Simulation summary

Within PBEsol ΔSCF on r2SCAN+rVV10 geometries, a surface Cu atom (bonded to O; 3.0 Å below the adsorbate-free surface's top heavy atom; one of 3 alike) beside reacted GaEt3 (split into C4H10Ga (on O) and C2H5CuO (with CuO from the slab, with no bond to the surface)) on bare Cu2O(111) (coverage 0.81 per nm²) (remark: its lab check passed, but had no case like this; another termination may be more stable; the surface is metastable, as it has a lower form; includes a rearrangement of the slab; other products may be lower; less sure for a transition metal in a compound) is found to have a core-level Cu 2p3/2 binding-energy shift (relative to the substrate's own line) of -0.06 eV.